Crystal & Symmetry & Method & Remark & Formation energy [eV per atom] \\
\hline
L12 TaIr$_3$ & Pm$\bar{3}$m & TM & - & -0.68 \\
orthorhombic TiMo$_2$TaSi$_4$ & Pmm2 & PET-OMat-S (machine-learned potential) & - & -0.32 \\
NbCdCl4 & C2/m & rVV10 & - & -1.18 \\
tetragonal ZnAg$_5$ & P4/mmm & rSCAN & doubtful: it includes the strain energy of another functional's geometry & -0.01 \\
trigonal Li$_2$SrPbBi$_2$ & P$\bar{3}$m1 & r2SCAN+D3(BJ) & - & -0.67 \\
monoclinic La$_4$N$_2$Te$_3$ & C2/c & PET-OMAD-S (machine-learned potential) & - & -1.51 \\
cubic Ni$_2$Bi & Fd$\bar{3}$m & optB88-vdW & - & 0.23 \\
tetragonal Rh$_4$TiAl$_5$ & P4/mmm & rev-vdW-DF2 & doubtful: it includes the strain energy of another functional's geometry & -0.92 \\